DFT results

When GeSi₂O₆ in C2, no. 5 (under uniaxial strain of +2.4% in the [100] direction) is calculated with PW91 (remark: doubtful), the hole mass (harmonic mean over directions) is 3.034 m_e.
We ran GLLB-SC on a sheet of SnPbSSe (-0.75% biaxial strain in its plane) and found that its hole mass (harmonic mean over directions) is 0.198 m_e.
We ran DFT (LDA) on KAgIn2Te4 in I-4 (remark: doubtful) and found that its hole mass (harmonic mean over directions) is 0.216 m_e.
When ordered In₀.₆₂₅Ga₀.₃₇₅Se₀.₆₂₅S₀.₃₇₅ in Pm, no. 6 (+1% biaxial strain parallel to (001)) is calculated with r2SCAN+D3(BJ), the hole mass (harmonic mean over directions) is 0.279 m_e, the energy relative to the unstrained cell is 1.567 meV/atom and the mean in-plane stress, positive in tension is 0.984 GPa.
When alpha-Si3N4 in P31c (+1.6% uniaxial strain along [0001], other dimensions held) is calculated with GFN1-xTB (tight binding) (remark: doubtful), the hole mass (harmonic mean over directions) is 3.436 m_e.
When SnSi₅ in P3m1, no. 156 is calculated with DFT (r2SCAN) (remark: doubtful: the gap is so narrow that the bands may be inverted), the hole mass (harmonic mean over directions) is 0.194 m_e.
We ran DFT (LDA) on ordered Sn₀.₅Ge₀.₅Se in Pmc2₁, no. 26 (under uniaxial strain of -1% in the [100] direction) and found that its hole mass (harmonic mean over directions) is 0.319 m_e.
When AlH3 in R-3c (+2% uniaxial strain along [0001], other dimensions held) is calculated with DFT-PBEsol (remark: doubtful), the hole mass (harmonic mean over directions) is 2.271 m_e.